Simulation summary

Si–N bond cleavage by aqueous OH⁻ in the silicon nitride cluster model Si(NH2)2(OH)-NHSiH3, 4 additional explicit H₂O, etchant at 1 mol L⁻¹, associative reaction path by PBE0-D3(BJ)/SMD//B3LYP-D4 (remark: this method missed its lab check) → G(INT4, adduct) − G(separated reactants) at 25 °C 25.4 kJ/mol, free-energy difference at 25 °C (fifth intermediate, an adduct, minus separated reactants) 30.6 kJ/mol, G_rel of the 6th TS (Si–N bond scission, T = 25 °C, zero at separated reactants) 31.9 kJ/mol, G_rel of the product complex (25 °C, reference: infinitely separated reactants) -29.9 kJ/mol
the aqueous cleavage of the Si-N bond of SiF3-NHSi(CH3)3 (a cluster model of SiCN) by H3PO4, 3 further explicit waters, etchant at 1 mol/L, associative path by ωB97M-V/C-PCM//B3LYP-D4 (remark: this method missed its lab check) → G(INT4, adduct) − G(separated reactants) at 25 °C -28.4 kJ/mol, G_rel of the product complex (25 °C, reference: infinitely separated reactants) -61.1 kJ/mol